Simulation summary

crystal; system; functional; remark; ionisation energy [eV]
Se1 Sn2 Te1; 2D sheet, in-plane εxx = εyy = +3%; r2SCAN; -; 4.66
B1 Sb1; 2D sheet, in-plane εxx = εyy = +3.6%; PBE; -; 4.67
Ba1 Br1 I1; 2D sheet; PBE+D3(BJ); doubtful; 7.13
Br1 Tl1; 2D sheet, in-plane εxx = εyy = +0.8%; PW91; -; 5.52
Bi3SbTe6; sheet, +3% biaxial strain in its plane; PBEsol; -; 5.40
Ga2 S1 Se1; 2D sheet; HSE06@PBE; doubtful; 6.67
S2 Sn1; 2D sheet; PBE0@PBE; -; 7.64
WMoTe4; sheet; LDA; -; 5.05